First-principles data

formula, symmetry, functional, high-frequency dielectric constant, lowest optical phonon frequency [cm-1], highest zone-centre phonon wavenumber with the longitudinal-optical (LO) correction [cm-1], ν(Ag) for oscillation in unison with its own images [cm-1]
CsAgTa2O6, R3m, r2SCAN, 5.22, 51, 876, 57